Task: estimate the transition-state theory on HSE06-D3(BJ)//r2SCAN+rVV10 result for the reaction SiH2Cl2(g) → SiH2Cl* + Cl* (dissociative adsorption; the two halves go to the two atoms of one dimer) at whichever two nearby dimer atoms give the lowest path (bare Si and bare Si) on clean Si(001)-2x1 (periodic surface cell, 2.36 nm²) (remark: r2SCAN+rVV10 missed its lab check on barriers).
Answer: lg(r/s⁻¹) per free surface site, gas → TS, 1 Torr, 400 °C 4.4, lg(r/s⁻¹) per free surface site, gas → TS, 1 Torr, 600 °C 3.7, lg(r/s⁻¹) per free surface site, gas → TS, 1 Torr, 800 °C 3.3, lg(r/s⁻¹) per free surface site, gas → TS, 1 Torr, 1000 °C 3.1, log10 of the rate constant in s⁻¹ from the adsorbed state at 400 °C 11.6 and log10 of the rate constant in s⁻¹ from the adsorbed state at 600 °C 11.7

Q: What does transition-state theory on r2SCAN+rVV10 give for the reaction O-H* + GaMe3 → O-GaMe2* + CH4 (first ligand exchange) on amorphous SiO2 with 4.1 OH per nm² (1.45 nm² cell) (remark: this method missed its lab check on barriers; one patch of a glass that a learned potential made)?
A: The log_10 r for barrier crossing from the gas phase (r in s⁻¹ per unoccupied site, p = 1 Torr, T = 300 °C) is 4.4, the log_10 r for barrier crossing from the gas phase (r in s⁻¹ per unoccupied site, p = 1 Torr, T = 400 °C) is 3.8, the log10 of the rate constant (s⁻¹) for reaction from the adsorbed state at 100 °C is 9.2, the log10 of the rate constant (s⁻¹) for reaction from the adsorbed state at 200 °C is 10.0, the log10 of the rate constant (s⁻¹) for reaction from the adsorbed state at 300 °C is 10.4 and the log10 of the rate constant (s⁻¹) for reaction from the adsorbed state at 400 °C is 10.8.